Calculations on HfPdCuIn (F-43m) with HSE06 yield a formation energy of -0.6 eV/atom. With MACE-MPA-0 (machine-learned potential), we obtain for AgNi2Ga (P4/mmm) a formation energy of -0.1 eV/atom. With AM05, we obtain for Zr2VIn3 (R-3m) (remark: doubtful: it includes the strain energy of another functional's geometry) a formation energy of -0.1 eV/atom. With HSE06, we obtain for TaW3 (P4/mmm) a formation energy of -0.1 eV/atom. Calculations on Ta2TiSi2C5 (P3m1) with WC (remark: doubtful: it includes the strain energy of another functional's geometry) yield a formation energy of 0.0 eV/atom. With PBEsol, we obtain for Ag2ZnIn2Se4S (Cm) a formation energy of -0.4 eV/atom. With MACE-MPA-0 (machine-learned potential), we obtain for Ti3Fe3Ir3In2Ga (Imm2) a formation energy of -0.4 eV/atom. With r2SCAN, we obtain for Ca2PtH4 (I4/mmm) a formation energy of -0.7 eV/atom. Calculations on HgZn3SeS3 (Pmm2) with r2SCAN yield a formation energy of -0.8 eV/atom. With PBEsol, we obtain for ordered Ge0.75Si0.25O2 (R-3) a formation energy of -1.8 eV/atom. With PBEsol, we obtain for BaSrAl4O8 (P1) a formation energy of -3.1 eV/atom. With r2SCAN, we obtain for Hg3ZnSeSTe2 (Amm2) a formation energy of -0.3 eV/atom.